{"compound": "AlGaAs₂(110) with an Y₂In overlayer", "method": "r2SCAN with HSE06 band edges", "remark": "this method failed its lab check", "electron injection barrier [eV]": 0.55, "hole injection barrier [eV]": 1.19}
{"compound": "Hf₃Ge₂(100)/Cu₂CdSiSe₄(010) interface", "method": "r2SCAN+rVV10 with HSE06 band edges", "remark": "this method failed a lab check: a barrier's change between two metals on one substrate", "electron injection barrier [eV]": 0.47, "hole injection barrier [eV]": 1.11}
{"compound": "Si-site Sn at the interface of TiSi₂(111) (C54 structure) with silicon (001)", "system": "1.12×10¹⁴ per cm²", "method": "r²SCAN", "remark": "an idealized interface; this method failed its lab check", "n-type SBH [eV]": 0.33, "Φ_Bp [eV]": 0.45}
{"compound": "Sr₃SnO(111)/YOF(0001) interface", "method": "r2SCAN+rVV10 with HSE06 band edges", "remark": "this method failed a lab check: a barrier's change between two metals on one substrate", "electron injection barrier [eV]": 1.12, "hole injection barrier [eV]": 5.54}